First-principles data

- ordered ZnS0.5Se0.5 [Cm]: Stillinger-Weber (force field) volume 21.4 Å3/atom
- Mo7RuN8 [P-3m1], (0001)-plane biaxial strain: -0.5%: PET-OMAD-S (machine-learned potential) volume 9.7 Å3/atom
- BaSnS3 [P63/mmc]: GGA-PBE volume 26.6 Å3/atom
- MgLa4HgSe8 [I-4]: PBE+D3(BJ) volume 25.7 Å3/atom